Computed values

formula & system & method & remark & result \\
\hline
bare amorphous InGaZnO4 substrate & surface In atom (bonded to 4 O, and to N of the adsorbate; 1.0 Å below the adsorbate-free surface's top heavy atom) beside intact adsorbed In(NMe2)3, adsorbate coverage of 0.86 per nm² & r2SCAN ΔSCF on r2SCAN+rVV10 geometries & its lab check passed, but had no case like this; one small patch, and a learned potential made the glass & binding energy offset of the indium 3d5/2 photoemission peak from the substrate's own peak -0.16 eV; In 3d5/2 CLS in the initial-state approximation, relative to the substrate peak -0.16 eV; In 3d5/2 final-state shift vs. the substrate line 0.00 eV \\
uncovered (111) face of In2O3 in its bixbyite form & surface In atom (bonded to 6 O; 1.1 Å below the surface's top heavy atom; one of 3 alike) & PBEsol ΔSCF on r2SCAN+rVV10 geometries & - & binding energy offset of the indium 3d5/2 photoemission peak from the substrate's own peak -0.14 eV \\